At the r2SCAN level, V_O near the a-ZrO2/a-Al2O3 interface (at a depth of 0.9 Å in amorphous Al2O3 from interface 1, with 2 Al and 1 Zr nearest neighbors) (remark: one site in one model; a metastable level in HSE06; includes a wider rearrangement of the stack; not converged with the cell's size; the same calculation in HSE06 missed its lab check) shows a transition level above valence band of amorphous ZrO2 (+1/0) of 3.02 eV.
At the r2SCAN level, V_O near the a-ZrO2/a-SiO2 interface (site in the amorphous ZrO2 film, 5.6 Å off interface 1, CN = 3 (Zr)) (remark: one site in one model; the glass itself may hold the carrier; a lower structure may be missing; the same calculation in HSE06 missed its lab check) shows a transition level above valence band of amorphous ZrO2 (+2/+1) of 3.25 eV.